Computed values

| Compound | Space group | Case | Functional | Remark | Formation energy [eV] |
|---|---|---|---|---|---|
| Cd₃Zn₄S₇ | Cm | V_Zn⁰ defect (site 2 of 4), 28-atom cell, from the pure elements | r2SCAN+D3(BJ) | - | 4.63 |
| In₃Ga₃P₄As₂ | Pmm2 | V_As⁰ defect (next to 2 Ga and 2 In), 24-atom cell, from the pure elements | HSE06 | doubtful: it includes the strain energy of another functional's geometry | 2.80 |